First-principles data

* surface reaction BF* + H* → HF* + B* on the Mo(321) surface: harmonic transition-state theory on r²SCAN+rVV10//rev-vdW-DF2 (remark: the same calculation in rev-vdW-DF2 missed its lab check on barriers; only an estimate, as no saddle converged) lg(kf/s⁻¹) at 200 °C, site-normalised, unit coverages -5.3, lg(kf/s⁻¹) at 300 °C, site-normalised, unit coverages -1.9, lg(kf/s⁻¹) at 400 °C, site-normalised, unit coverages 0.5, common logarithm of the rate constant of the back reaction in s⁻¹ per site, at 300 °C and unit coverages 13.1